Crystal  Space group  Case  Functional  Remark  Result
Zr<sub>2</sub>GaC  R3m  -  rMS-RPBEl  -  formation energy -0.79 eV per atom
CsZnBiF<sub>6</sub>  P312  (10-10)-plane biaxial strain: -1.5%, cell clamped out of plane  DFT-HSE06  -  calculated smallest direct gap 6.197 eV
CsRbKIrBr<sub>6</sub>  F-43m  -  rev-vdW-DF2  -  electron effective mass 0.59 electron masses
TaNi<sub>5</sub>  P-62m  -3% [0001] uniaxial strain  WC  doubtful: the average over energy may be far from the value at the Fermi level itself, and can even change the other way  density of states within about 0.2 eV of the Fermi level 0.739 states/eV per atom